Simulation summary

1. w-AlN, complex formed by a nitrogen vacancy and a scandium atom occupying an aluminum lattice site, charge -2, spin 1/2, about C1 symmetry, nucleus: Al with 4 N at 1.85 to 1.90 Å, 5.28 Å from the atom with the most spin: DFT-HSE06 (remark: the isotropic part lacks core polarization) principal ²⁷Al hyperfine coupling of smallest magnitude 24.3 MHz, principal ²⁷Al hyperfine coupling of second-largest magnitude 24.4 MHz, largest-magnitude principal value of the ²⁷Al hyperfine tensor 28.8 MHz